{"formula": "Ti2Mo2Ru", "sg": "I4/mmm", "case": "+2.4% uniaxial strain along [100]", "xc": "TPSS", "average DOS within approximately ±0.2 eV of the Fermi level [states/eV per atom]": 0.509, "ΔE vs. the undeformed cell [meV per atom]": 8.719, "longitudinal stress in uniaxial tension (+) or compression (−) [GPa]": 8.188}
{"formula": "Hf2Ir2CoNiAl2", "sg": "P-4m2", "case": "+2% uniaxial strain along [100]", "xc": "mBEEF", "average DOS within approximately ±0.2 eV of the Fermi level [states/eV per atom]": 0.428, "spin polarization ratio near the Fermi energy [%]": 29.27, "largest local magnetic moment (spin contribution) [Bohr magnetons]": 1.461}
{"formula": "Nb5MoSn2", "sg": "P-4m2, #115", "case": "under biaxial strain of -1% in the (001) plane", "xc": "WC", "average DOS within approximately ±0.2 eV of the Fermi level [states/eV per atom]": 1.060}
{"formula": "Ga4AlAsBi4", "sg": "Imm2, #44", "xc": "DFT-LDA", "average DOS within approximately ±0.2 eV of the Fermi level [states/eV per atom]": 0.083}
{"formula": "IrPdGe", "sg": "P4/nmm, #129", "xc": "r²SCAN+rVV10", "average DOS within approximately ±0.2 eV of the Fermi level [states/eV per atom]": 0.622}
{"formula": "MnAu2Ag6", "sg": "P-1", "xc": "v2-sregTM", "average DOS within approximately ±0.2 eV of the Fermi level [states/eV per atom]": 0.337, "spin polarization ratio near the Fermi energy [%]": -17.82, "largest local magnetic moment (spin contribution) [Bohr magnetons]": 4.033}
{"formula": "TaNb3AsP3", "sg": "Cm, #8", "xc": "TPSS", "average DOS within approximately ±0.2 eV of the Fermi level [states/eV per atom]": 0.136}
{"formula": "Hf2SnO", "sg": "Cc, #9", "xc": "MS-B86bl", "average DOS within approximately ±0.2 eV of the Fermi level [states/eV per atom]": 0.273}
{"formula": "Mg2Ti4CN", "sg": "P-3m1", "case": "-2% uniaxial strain along [0001]", "xc": "SCAN", "average DOS within approximately ±0.2 eV of the Fermi level [states/eV per atom]": 0.607}
{"formula": "NiAgSn2", "sg": "P21/m, #11", "xc": "HSE12s", "average DOS within approximately ±0.2 eV of the Fermi level [states/eV per atom]": 0.292}
{"formula": "PbSn2CdTe4", "sg": "Pmm2, #25", "case": "fixed PbSn2ZnTe4 cell", "xc": "mBEEF", "average DOS within approximately ±0.2 eV of the Fermi level [states/eV per atom]": 0.095}
{"formula": "SrCuMnGe2", "sg": "I-4m2, #119", "xc": "GGA-PBEsol", "average DOS within approximately ±0.2 eV of the Fermi level [states/eV per atom]": 0.521, "spin polarization ratio near the Fermi energy [%]": -3.96, "isotropic shear modulus μ (Hill approximation) [GPa]": 46.83, "Hill-averaged Young's modulus [GPa]": 116.2, "elastic modulus C11 [GPa]": 145.5, "elastic modulus C12 [GPa]": 24.42}
{"formula": "WMo2Pt", "sg": "Amm2, #38", "xc": "TPSS", "average DOS within approximately ±0.2 eV of the Fermi level [states/eV per atom]": 0.822}
{"formula": "Hf4ZrC4", "sg": "I4/m", "xc": "GGA-PBEsol", "average DOS within approximately ±0.2 eV of the Fermi level [states/eV per atom]": 0.253}
{"formula": "LaZnGe", "sg": "P63/mmc, #194", "xc": "OFR2", "average DOS within approximately ±0.2 eV of the Fermi level [states/eV per atom]": 0.652}
{"formula": "manganese disulphide (MnS2)", "sg": "P-3m1, #164", "case": "under biaxial strain of +1.2% in the (0001) plane", "xc": "HSE06 hybrid DFT", "average DOS within approximately ±0.2 eV of the Fermi level [states/eV per atom]": 0.103, "spin polarization ratio near the Fermi energy [%]": 99.60, "largest local magnetic moment (spin contribution) [Bohr magnetons]": 3.458, "observed": "unstrained MnS2 (Pa-3): ordered moment 5 μB (for Mn, 4.2 K)"}
{"formula": "PdF2", "sg": "P42/mnm", "case": "on the lattice of NiF2", "xc": "GGA-PBEsol", "average DOS within approximately ±0.2 eV of the Fermi level [states/eV per atom]": 0.667}
{"formula": "VCrMnGe", "sg": "F-43m, #216", "xc": "r²SCAN-L", "remark": "doubtful", "average DOS within approximately ±0.2 eV of the Fermi level [states/eV per atom]": 0.646, "average vF [10⁵ m/s]": 2.178, "spin polarization ratio near the Fermi energy [%]": -94.80, "largest local magnetic moment (spin contribution) [Bohr magnetons]": 1.572}
{"formula": "CrCo4Ga3", "sg": "P4/mmm, #123", "case": "pressure: 8 GPa", "xc": "HSE06 hybrid DFT", "average DOS within approximately ±0.2 eV of the Fermi level [states/eV per atom]": 0.323, "spin polarization ratio near the Fermi energy [%]": 3.89, "largest local magnetic moment (spin contribution) [Bohr magnetons]": 1.861}
{"formula": "BaLa2Hg4", "sg": "Immm", "xc": "GGA-PBEsol", "average DOS within approximately ±0.2 eV of the Fermi level [states/eV per atom]": 0.826}
{"formula": "Hf2VSSe5", "sg": "P3m1, #156", "xc": "TM", "average DOS within approximately ±0.2 eV of the Fermi level [states/eV per atom]": 0.311, "spin polarization ratio near the Fermi energy [%]": 73.55, "largest local magnetic moment (spin contribution) [Bohr magnetons]": 1.325}
{"formula": "Ta2Pd4Hg3", "sg": "C2/m", "xc": "GGA-PBEsol", "average DOS within approximately ±0.2 eV of the Fermi level [states/eV per atom]": 0.619}
{"formula": "Pt2Pb3", "sg": "P-3m1, #164", "case": "fixed Pt2In3 cell", "xc": "AM05", "average DOS within approximately ±0.2 eV of the Fermi level [states/eV per atom]": 0.409}
{"formula": "Sc3Cu2Cd", "sg": "P4/mmm, #123", "xc": "WC", "average DOS within approximately ±0.2 eV of the Fermi level [states/eV per atom]": 0.753}